a-SiO2 slab with a surface OH concentration of 4.1 per nm², reaction (O)2BCl* + H2O → (O)2B(OH)* + HCl (co-reactant's ligand exchange; following O-H* + BCl3 → O-BCl2* + HCl and then O-H* + O-BCl2* → (O)2BCl* + HCl; the grafted B is bonded to two O of the surface), A_cell = 1.45 nm² by r2SCAN+rVV10 (remark: one patch of a glass that a learned potential made) => TS bond length of the new B-O bond 1.43 Å, TS bond length of the new H-O bond 1.10 Å, TS bond length of the new H-Cl bond 1.84 Å, transition-state O-H bond length, shorter of the two bonds broken 1.06 Å, interatomic O-H distance at the TS for the longer of two bonds that break 1.35 Å, TS bond length of the scissile B-Cl bond 2.53 Å